First-principles data

Within RPBE on rescaled r²SCAN geometries, a Cᵢ center in Ru in P6₃/mmc, no. 194 (most favorable site, C 6-fold coordinated to Ru, μ_C referenced to CH₄ consumed and H₂ formed) (remark: the same calculation in r2SCAN missed its lab check on heats of solution) is found to have an E_sol (no ZPE) of 2.89 eV and a ZPE-corrected solution energy (ZPE from r2SCAN) of 2.36 eV.
Within r²SCAN+rVV10, the reaction H* + H* → H2(g) (recombinative desorption) with one atom from each of two neighbouring top atoms that aren't dimerised (SiH-H and GeH-H) on H/Si(001)-(2×1) (2.36 nm² surface cell) is found to have a R(H-H) in the transition-state geometry, new bond of 0.85 Å, a transition-state interatomic distance of the Si–H bond broken in the reaction of 1.82 Å, a transition-state interatomic distance of the Ge–H bond broken in the reaction of 2.33 Å and a lower limit of the transition-state imaginary frequency of 807 cm⁻¹.
the reaction SiH3* → SiH2* + H* on Si-terminated NbSi2(10-12) was studied in optB88-vdW//rev-vdW-DF2 (remark: the same calculation in rev-vdW-DF2 missed its lab check), where its activation energy (E_a) relative to the adsorbed reactant state equals 0.34 eV.
An O atom (bonded to 2 In, 1 Ga and 1 Zn; 2.50 Å from the defect) at an O vacancy holding two H (charge 0; as two H on metals; the missing O was bonded to 2 In, 1 Ga and 1 Zn; nearest metals Ga at 2.1 Å, In at 2.2 Å, Zn at 2.3 Å, In at 2.5 Å and Zn at 3.2 Å) in amorphous-phase InGaZnO₄ was studied in LAK on r²SCAN geometries (remark: such values missed their lab check; a learned potential made the glass), where its ¹⁷O QCC (C_Q) equals -0.83 MHz.
the gas-phase dissociative electron attachment e⁻ + Si(CH2tBu)F3 → SiF3 + CH2tBu⁻ was studied in r²SCAN-D4//ωB97X-D3(BJ) (remark: not checked against measurements), where its thermodynamic threshold energy at 0 K equals 3.95 eV.
A step running parallel to [011] on Al-terminated (100) terraces of AlRu in Pm3̄m, no. 221 (unreconstructed, one layer high, from the vicinal (2 -1 1) surface with terraces 4.2 Å wide, third lowest-energy edge termination in PBEsol at midway chemical potentials, whose least coordinated atom is Ru with 8 neighbours, with 1 fewer Al atom per period than the crystal and its terraces would have, for the Ru atom with 12 neighbours within 3.09 Å) was studied in PBEsol, where its z − z_bulk (z along the outward normal of the vicinal surface) equals 0.08 Å, its average change from bulk in the lengths of bonds to neighboring atoms equals 0.0 % and its mean energy of the filled d states (E_F set to zero) equals -2.16 eV.
CCHCHCHC* → CHCHCHC* + C* on O-precovered Rh(111) (6.0 O/nm²) (surface cell area 1.01 nm²) was studied in optB88-vdW//rev-vdW-DF2 (remark: the same calculation in rev-vdW-DF2 missed its lab check on clean surfaces' barriers), where its activation energy (E_a) relative to the adsorbed reactant state equals 1.87 eV, its transition-state energy relative to the separately adsorbed products equals 0.82 eV and its E_TS(covered) − E_TS(clean), both relative to the gas phase equals 1.01 eV.
interstitial O in amorphous In-Ga-Zn oxide (In:Ga:Zn = 5:1:6) (charge 0, as a peroxide ion, with O bonded to In at 2.20 Å, In at 2.28 Å, In at 2.55 Å, and O bonded to In at 2.23 Å, In at 2.28 Å, Zn at 2.40 Å) was studied in r2SCAN (remark: a learned potential made the glass), where its interatomic distance in the O–O bond equals 1.500 Å, its highest defect-mode frequency in the harmonic, fixed-host approximation equals 846 cm⁻¹ and its Bader charge averaged over those O atoms equals -0.73 e.
A Ga atom (bonded to 5 O; 2.41 Å from the defect) at interstitial H (charge -1; as a hydroxyl; nearest metals Ga at 2.4 Å, Ga at 2.4 Å, Ga at 2.8 Å, Ga at 3.2 Å and Ga at 3.4 Å) in amorphous-phase Ga₂O₃ was studied in HSE06 on r²SCAN geometries (remark: such values missed their lab check; a learned potential made the glass; metals trap two of the electrons, and in HSE06 such forms are almost never as stable as charge +1; includes a lasting rearrangement of the glass), where its C_Q (e²qQ/h) of ⁷¹Ga equals 6.0 MHz.
H at the coincidence interface of Rh(111) with Ta-terminated WC-type TaN(0001) (one solute atom per 1.00 nm², matched at 16:13 surface cells, rotated by 13.9°, TaN strained by 1.5% and 1.5%) was studied in RPBE (remark: the same calculation in r2SCAN missed its lab check; an idealized interface, with no sites tried inside the TaN; the conductor would break within itself first), where its ΔW_sep per solute atom (Rice-Wang), solute on the TaN fracture surface, negative for embrittlement equals -1.21 eV.
Within HSE06, polar orthorhombic (Pca21) HfO2 with Sc on 18.8% of the cation sites and compensating vacancies on 4.69% of the O sites (stress-free, one quasi-random Hf26Sc6O61 cell, single domain, axis 1 the long one and 3 along the polarization as counted from fluorite) (remark: not checked against measurements; the polar phase is strongly distorted; a more distorted form of the stress-free polar phase is lower; functionals disagree widely) is found to have a d33 piezoelectric coefficient of 1.5 pm/V and a d33,f (clamped film, along c) of 0.60 pm/V.
Within rev-vdW-DF2, the reaction SiF3* → SiF2* + F* on Si-terminated IrSi(011) (axes b < a < c) is found to have a Si-F bond length in the transition state (breaking bond) of 1.93 Å, a ν‡ (magnitude of the imaginary frequency, fixed slab) of 56 cm⁻¹, a net atomic Bader charges summed over the adsorbate in the transition state of -0.13 e and a ZPE correction to the forward barrier of -0.03 eV.
the product complex for the gas-phase abstraction reaction RuF₅ + SiCl₃ → RuF₄ + SiCl₃F (quintet) was studied in ωB97X-D3(BJ), where its S − S(separated reactants) at 298 K and 1 bar equals -153.1 J/(mol K), its length of the additional Ru-Cl bond between the two reactants equals 2.71 Å, its Ru-Cl Mayer bond order (extra bond between the reactants) equals 0.35, its q_Hirshfeld (first reactant fragment) equals -0.34 e and its α minus β electron population on the first reactant's atoms equals 3.88.
Within PBEsol, wurtzite AlN with Zr on 6.25% of the cation sites and compensating vacancies on 2.08% of the cation sites ((0001) film at +3% biaxial strain, one quasi-random Al44Zr3N48 cell) (remark: not checked against measurements) is found to have a static dielectric constant perpendicular to c at fixed strain of 9.43 and a low-frequency dielectric constant for E ∥ c, clamped cell of 13.65.
the reaction CH3CHC* → CH2CHC* + H* on Si-terminated C54-TiSi2(111) was studied in harmonic transition-state theory on r²SCAN+rVV10//rev-vdW-DF2 (remark: the same calculation in rev-vdW-DF2 missed its lab check on barriers), where its log10 k_fwd (s⁻¹) at 200 °C equals 0.6, its log10 k_fwd (s⁻¹) at 300 °C equals 2.8, its log10 k_fwd (s⁻¹) at 400 °C equals 4.3 and its log10 k_b (s⁻¹ per site, unit coverages) at 300 °C equals 5.1.
Within r²SCAN ΔSCF on r²SCAN+rVV10 geometries, a surface Co atom (bonded to 9 Co, and to O of the adsorbate; 0.2 Å above the adsorbate-free surface's top heavy atom) beside intact adsorbed iPrOH on bare Co(0001) surface (at a coverage of 1.19/nm²) (remark: about the mean of a spin-split line) is found to have a Co 2p3/2 binding energy shift relative to the substrate peak of -0.10 eV, a Co 2p3/2 initial-state shift vs. the substrate line of -0.17 eV and a relaxation contribution to the Co 2p3/2 chemical shift with respect to the substrate peak of 0.07 eV.
[Mg(NH₂OH)(H₂O)₅]²⁺ in aqueous solution (octahedral, singlet, ligand bound by 1 O on N, protonated at amine N; ligand, in any protonation state: hydroxylamine) was studied in ωB97M-V/SMD//B3LYP-D4 with 12 explicit outer waters, where its total IAO charge on the outer water molecules equals 0.39 e.
pyrite-type OsO₂ (crystal structure from r2SCAN) was studied in LAK + Boltzmann transport with a constant mean free path (remark: not checked against measurements), where its [ρ(B) − ρ(0)]/ρ(0) (orbital, B ⊥ J, mean of three axes, Bλ = 100 T nm) equals 1.2 %, its [ρ(B) − ρ(0)]/ρ(0) (orbital, B ⊥ J, mean of three axes, Bλ = 1000 T nm) equals 45 %, its longitudinal orbital MR (three-axis average, field × mean free path = 100 T nm) equals 0.92 % and its longitudinal orbital MR (three-axis average, field × mean free path = 1000 T nm) equals 27 %.
Within ωB97X-D3(BJ), gaseous InMe(tBu)⁺ (singlet, cation of: (tert-butyl)(methyl)indium) is found to have an In partial atomic charge (Hirshfeld) of 0.86 e, a Hirshfeld (stockholder) charge of the coordinated methyl group of 0.00 e and a Hirshfeld charge on the tert-butyl group of 0.14 e.
A surface Si atom (bonded to 3 Co and 3 Si, and to F of the adsorbate; 0.1 Å below the adsorbate-free surface's top heavy atom; one of 2 alike) beside reacted NF3 (split into N (on Co and Si) and 3 × F (on Si)) on bare CoSi2(111), ending in a Si-Co-Si trilayer (coverage 0.91 per nm²) was studied in PBEsol ΔSCF on r²SCAN+rVV10 geometries (remark: its lab check passed, but had no case like this; other products may be lower), where its binding energy of the Si 2p3/2 photoemission line (zero at the Fermi level, calibrated using one measured line) equals 100.04 eV and its Si 2p3/2 binding energy shift relative to the substrate peak equals 0.46 eV.
cleavage of the bond between Ti and the CH₃CH(CH₂)CH₃ ligand in Ti(CH₃CH(CH₂)CH₃)Br₃* giving TiBr₃* and CH₃CH(CH₂)CH₃* on Al-terminated γ-TiAl(110) was studied in rev-vdW-DF2, where its Ti-C bond length in the transition state (breaking bond) equals 3.31 Å, its ν‡ (magnitude of the imaginary frequency, fixed slab) equals 17 cm⁻¹, its net atomic Bader charges summed over the adsorbate in the transition state equals -1.68 e and its ZPE correction to the forward barrier equals -0.01 eV.
One Xe atom in amorphous SiO₂ (densified) (at the transition state in the bottleneck of one simulation cell, within a ring of 9 Si and 9 O, centered 1.83 Å from the nearest atom of the unperturbed glass, shortest contact Xe···O 2.68 Å) was studied in r²SCAN+rVV10 (remark: the glass is a bond-switching model), where its highest harmonic eigenfrequency of the guest with the glass immobilised equals 190 cm⁻¹ and its guest harm. vib. freq. (2nd highest, glass fixed) equals 110 cm⁻¹.
the gas-phase dissociative electron attachment e⁻ + W(iPr)F5 → W(iPr)F4⁻ + F was studied in r²SCAN-D4//ωB97X-D3(BJ) (remark: not checked against measurements), where its thermodynamic threshold energy at 0 K equals 2.97 eV.
the reaction CHCCHO* → CHCCH* + O* on Cu(111) was studied in harmonic transition-state theory on RPBE//rev-vdW-DF2, where its log10 k_fwd (s⁻¹) at 200 °C equals -6.9, its log10 k_fwd (s⁻¹) at 300 °C equals -3.4, its log10 k_fwd (s⁻¹) at 400 °C equals -0.9, its log10 k_b (s⁻¹ per site, unit coverages) at 300 °C equals 5.0 and its common logarithm of the reaction probability per molecule striking the surface from the gas at 300 °C equals -15.9.
the gas-phase electron-impact dissociative ionization RhI₃ + e⁻ → RhI₂⁺ (rearranged) + I + 2e⁻ was studied in B2GP-PLYP-D3(BJ)//ωB97X-D3(BJ) (remark: not checked against measurements; includes a large, rough spin-orbit shift; a ground state's spin is unsure), where its thermodynamic threshold energy at 0 K equals 10.87 eV.
wurtzite GaN doped with 12.5% B on the cation sites (cell and ions relaxed to zero stress, single Ga₄₂B₆N₄₈ SQS cell) was studied in r²SCAN+rVV10, where its mean Bader net atomic charge on gallium equals 1.66 e, its mean Bader net atomic charge on boron equals 2.19 e and its mean Bader net atomic charge on nitrogen equals -1.73 e.
An O atom (bonded to 1 Ga and 3 Zn at 1.95 to 2.07 Å) in a-InGaZnO (In:Ga:Zn = 3:1:2) (defect-free, melt-quenched sample 7) was studied in r²SCAN with semicore states (remark: such values missed their lab check; a learned potential made the glass), where its ¹⁷O QCC (C_Q) equals -3.15 MHz.
Within rev-vdW-DF2, the reaction CH2C* → CHC* + H* on Ru/Si-terminated CsCl-type RuSi(110) (remark: not checked against measurements) is found to have a reaction energy with each species adsorbed separately of 0.85 eV.
the reaction of Si(OSiH₃)₂F–OSiH₃ (model compound for SiO₂) with HF and the H₃O⁺ ion that cleaves the Si–O linkage in water (associative route in 1 M pre-associated etchant with 3 extra explicit solvent waters) was studied in ωB97M-V/SMD//B3LYP-D4 (remark: this method missed its lab check), where its overall free-energy barrier ΔG‡ (25 °C, largest climb from the reactants or any earlier minimum) equals 63.3 kJ mol⁻¹ and its log10 of the Eyring rate constant per bond (s⁻¹) at 25 °C and 1 M preassociated etchant equals 1.7.
Within ωB97M-V/C-PCM//B3LYP-D4, H₃O⁺-promoted acid hydrolysis of the Si–N bond at the Si(OH)₂-NH unit of the silicon nitride model ring Si(OH)₂NH(SiH₂NH) in water (3 extra explicit H2O, [etchant] = 1 M, associative pathway) (remark: this method missed its lab check; the change with temperature is unreliable; ωB97M-V's Si-N barriers are far below those from measured etch rates) is found to have a log10 of the reaction rate per bond in 1/s from the Eyring equation at 80 °C with 1 M etchant of 11.5 and a log10 of the reaction rate per bond in 1/s from the Eyring equation at 160 °C with 1 M etchant of 10.2.
A P_Zn center in cubic ZnSe was studied in r2SCAN, where its unpaired electron count at charge +3 equals 0.0, its unpaired electron count at charge +2 equals 1, its unpaired electron count at charge +1 equals 0.0, its unpaired electron count at charge 0 equals 1, its unpaired electron count at charge -1 equals 0.0 and its m_loc(P), q = +2, PAW-sphere projection equals 0.13 Bohr magnetons.
Within r²SCAN+rVV10//rev-vdW-DF2, the reaction BHCl* → BCl* + H* on Mo(321) (remark: not checked against measurements) is found to have a reaction energy with each species adsorbed separately of -0.73 eV.